First-principles data

compound; symmetry; system; theory; remark; ΔE_sub [eV]
Sc3Cu2Al7; C2/m; Ge substituting for Al (6-fold site), 1 in 21; DFT (PBEsol); -; 0.04
Ba2PtPd3Ga4; #21; Cd_Pd (5-fold site), 1 of 9 replaced; DFT (r2SCAN); doubtful: it includes the strain energy of another functional's geometry; 0.92